DFT results

TiAl (P4/mmm), P diffusing interstitially by r²SCAN+rVV10 on rescaled r²SCAN geometries (remark: not checked against measurements; run without spin, though r2SCAN would give the crystal moments) → migration barrier for 3D diffusion without ZPE correction 1.73 eV, energy barrier to diffusion in 3D with zero-point vibrational energy from r2SCAN 1.69 eV
Rh (Fm-3m), Ar diffusing interstitially by PBEsol on rescaled r²SCAN geometries (remark: not checked against measurements; the small cell strains the interstitial, raising its energy; the small cell strains the saddle, raising its energy) → migration barrier for 3D diffusion without ZPE correction 0.70 eV, energy barrier to diffusion in 3D with zero-point vibrational energy from r2SCAN 0.68 eV
Ta2N (P-31m), F diffusing interstitially by r²SCAN+rVV10 on rescaled r²SCAN geometries (remark: not checked against measurements; reaching this path from the most stable site may cost more) → migration barrier for 3D diffusion without ZPE correction 1.25 eV, energy barrier to diffusion in 3D with zero-point vibrational energy from r2SCAN 1.23 eV
CuAl2 (I4/mcm), I diffusing interstitially, path involves Al kick-out, forming I_Al by r²SCAN (remark: not checked against measurements; the small cell strains the interstitial, raising its energy; the small cell strains the saddle, raising its energy; the whole cell distorts at a saddle, so it may depend much on the cell's size) → migration barrier for 3D diffusion without ZPE correction 1.50 eV, zero-point-corrected energy barrier to three-dimensional migration 1.49 eV
RhAl (Pm-3m), B migration by the interstitial mechanism by r²SCAN+rVV10 on rescaled r²SCAN geometries (remark: not checked against measurements) → migration barrier for 3D diffusion without ZPE correction 0.72 eV, energy barrier to diffusion in 3D with zero-point vibrational energy from r2SCAN 0.68 eV
ZrC (Fm-3m), H diffusing interstitially by r²SCAN (remark: not checked against measurements) → migration barrier for 3D diffusion without ZPE correction 0.75 eV, zero-point-corrected energy barrier to three-dimensional migration 0.59 eV
RuSi (Pm-3m), F migration by the interstitial mechanism by r²SCAN (remark: not checked against measurements) → migration barrier for 3D diffusion without ZPE correction 0.75 eV, zero-point-corrected energy barrier to three-dimensional migration 0.72 eV
TaN (P-6m2), He diffusing interstitially by RPBE on rescaled r²SCAN geometries (remark: not checked against measurements) → migration barrier for 3D diffusion without ZPE correction 2.44 eV, energy barrier to diffusion in 3D with zero-point vibrational energy from r2SCAN 2.41 eV
W (Im-3m), I migration by the interstitial mechanism by r²SCAN (remark: not checked against measurements; the small cell strains the interstitial, raising its energy; the small cell strains the saddle, raising its energy) → migration barrier for 3D diffusion without ZPE correction 0.42 eV, zero-point-corrected energy barrier to three-dimensional migration 0.40 eV
Ir (Fm-3m), P diffusing interstitially by PBEsol on rescaled r²SCAN geometries (remark: not checked against measurements; the small cell strains the interstitial, raising its energy; the small cell strains the saddle, raising its energy) → migration barrier for 3D diffusion without ZPE correction 2.30 eV, energy barrier to diffusion in 3D with zero-point vibrational energy from r2SCAN 2.28 eV
Hf (P6_3/mmc), N diffusing interstitially by r²SCAN (remark: this method missed its lab check on diffusivities) → migration barrier for 3D diffusion without ZPE correction 2.80 eV, zero-point-corrected energy barrier to three-dimensional migration 2.79 eV
Ag (Fm-3m), H diffusing interstitially by r²SCAN (remark: this method missed its lab check on activation energies) → migration barrier for 3D diffusion without ZPE correction 0.17 eV, zero-point-corrected energy barrier to three-dimensional migration 0.23 eV
Ni2Al3 (P-3m1), H diffusing interstitially by RPBE on rescaled r²SCAN geometries (remark: not checked against measurements) → migration barrier for 3D diffusion without ZPE correction 0.59 eV, energy barrier to diffusion in 3D with zero-point vibrational energy from r2SCAN 0.58 eV
TiN (Fm-3m), S diffusing interstitially, in its equilibrium configuration S kicks out a host N atom and occupies its site by PBEsol on rescaled r²SCAN geometries (remark: not checked against measurements; the small cell strains the interstitial, raising its energy; the small cell strains the saddle, raising its energy) → migration barrier for 3D diffusion without ZPE correction 2.76 eV, energy barrier to diffusion in 3D with zero-point vibrational energy from r2SCAN 2.74 eV
Cu (Fm-3m), He diffusing interstitially by r²SCAN (remark: not checked against measurements) → migration barrier for 3D diffusion without ZPE correction 0.08 eV, zero-point-corrected energy barrier to three-dimensional migration 0.06 eV
CoAl (Pm-3m), Cl diffusing interstitially by r²SCAN (remark: not checked against measurements; run without spin, though r2SCAN would give the crystal moments; the small cell strains the interstitial, raising its energy; the small cell strains the saddle, raising its energy) → migration barrier for 3D diffusion without ZPE correction 0.31 eV, zero-point-corrected energy barrier to three-dimensional migration 0.29 eV
TiSi (Pnma), O migration by the interstitial mechanism by r²SCAN+rVV10 on rescaled r²SCAN geometries (remark: not checked against measurements) → migration barrier for 3D diffusion without ZPE correction 1.34 eV, energy barrier to diffusion in 3D with zero-point vibrational energy from r2SCAN 1.32 eV
Ru (P6_3/mmc), H diffusing interstitially by PBEsol on rescaled r²SCAN geometries (remark: the same calculation in r2SCAN missed its lab check on activation energies) → migration barrier for 3D diffusion without ZPE correction 0.74 eV, energy barrier to diffusion in 3D with zero-point vibrational energy from r2SCAN 0.79 eV
AuAl2 (Fm-3m), O diffusing interstitially by r²SCAN (remark: not checked against measurements) → migration barrier for 3D diffusion without ZPE correction 0.29 eV, zero-point-corrected energy barrier to three-dimensional migration 0.27 eV